r2SCAN predicts that NbTiCu$_{6}$S$_{8}$ [P$\bar{4}$m2] has a quadrupole coupling size (Nb) of 1.81 MHz and a highest NQR line (Nb) of 0.301 MHz.
r2SCAN+rVV10 predicts that Ba4AsS2Br [P2/m] has a quadrupole coupling size (Br) of 30.4 MHz and a highest NQR line (Br) of 15.2 MHz.
r2SCAN predicts that PdHfMg [P4/nmm] has a quadrupole coupling size (Hf) of 936 MHz, a highest NQR line (Hf) of 201 MHz, a field gradient Vzz (Pd) of -3.82 ×10²¹ V/m², a field gradient's asymmetry (Pd) of 0.00, a quadrupole coupling size (Pd) of 61.0 MHz and a highest NQR line (Pd) of 18.3 MHz.
r2SCAN predicts that MoMnCo2 [P4/mmm] has a quadrupole coupling size (Mn) of 3.22 MHz, a highest NQR line (Mn) of 0.966 MHz, a field gradient Vzz (Co) of 1.31 ×10²¹ V/m², a field gradient's asymmetry (Co) of 0.32, a quadrupole coupling size (Co) of 13.3 MHz and a highest NQR line (Co) of 2.83 MHz.
r2SCAN predicts that InNiSc$_{3}$ [P6$_{3}$/mmc] has a quadrupole coupling size (Ni) of 18.3 MHz, a highest NQR line (Ni) of 9.17 MHz, a field gradient Vzz (In) of -11.5 ×10²¹ V/m², a field gradient's asymmetry (In) of 0.00, a quadrupole coupling size (In) of 216 MHz and a highest NQR line (In) of 35.9 MHz.
r2SCAN predicts that ZnAlF5 [C2/c] has a quadrupole coupling size (Al) of 2.15 MHz and a highest NQR line (Al) of 0.614 MHz.
r2SCAN predicts that PtCaSr$_{2}$Ba [P4/mmm] has a quadrupole coupling size (Sr) of 55.6 MHz, a highest NQR line (Sr) of 9.26 MHz, a field gradient Vzz (Ca) of -0.05 ×10²¹ V/m², a field gradient's asymmetry (Ca) of 0.00, a quadrupole coupling size (Ca) of 0.052 MHz and a highest NQR line (Ca) of 0.011 MHz.
r2SCAN+U gives Mn$_{2}$La$_{3}$Sb$_{3}$O$_{14}$ [R$\bar{3}$m] a quadrupole coupling size (Sb) of 200 MHz and a highest NQR line (Sb) of 60.1 MHz.
r2SCAN gives Sc2NiPt9 [P4/mmm] a quadrupole coupling size (Ni) of 9.28 MHz and a highest NQR line (Ni) of 4.67 MHz.
r2SCAN predicts that SrN$_{2}$O$_{6}$ [Fdd2] has a quadrupole coupling size (N) of 0.298 MHz and a highest NQR line (N) of 0.252 MHz.
r2SCAN gives ordered CaMg$_{0.5}$Zn$_{1.5}$Al$_{2}$ [P$\bar{4}$m2] a quadrupole coupling size (Mg) of 4.68 MHz and a highest NQR line (Mg) of 1.40 MHz.
r2SCAN predicts that Pt$_{7}$CaSb$_{2}$P$_{2}$ [I4/mmm] has a quadrupole coupling size (Sb) of 172 MHz, a highest NQR line (Sb) of 51.5 MHz, a field gradient Vzz (P) of -2.86 ×10²¹ V/m² and a field gradient's asymmetry (P) of 0.00.
r2SCAN+rVV10 gives ordered Cs$_{0.5}$K$_{0.5}$YbP [P4mm] a quadrupole coupling size (K) of 1.57 MHz and a highest NQR line (K) of 0.785 MHz.
r2SCAN gives TaAm$_{2}$ScO$_{6}$ [P2$_{1}$/c] a quadrupole coupling size (Ta) of 325 MHz and a highest NQR line (Ta) of 66.6 MHz.
r2SCAN predicts that TaZrSi [Pnma] has a quadrupole coupling size (Ta) of 696 MHz, a highest NQR line (Ta) of 145 MHz, a field gradient Vzz (Si) of -1.48 ×10²¹ V/m² and a field gradient's asymmetry (Si) of 0.49.
r2SCAN gives Ga$_{2}$Au$_{3}$Ca [P6$_{3}$/mmc] a quadrupole coupling size (Ga) of 30.1 MHz and a highest NQR line (Ga) of 15.0 MHz.